DFT results

| crystal | space group | system | theory | remark | result |
|---|---|---|---|---|---|
| Ag2VO6As | P-1 | O vacancy defect, Wyckoff position 2i (0.4, 0.62, 0.31), at the chemical potential limit that most favours the defect | r2SCAN with HSE06 band edges | further charges may be stable | energy of defect formation with the Fermi level at the gap centre 0.70 eV |
| Ba4NBr3 | Pmn21 | - | r2SCAN+rVV10 | - | calculated VBM–CBM gap 0.64 eV |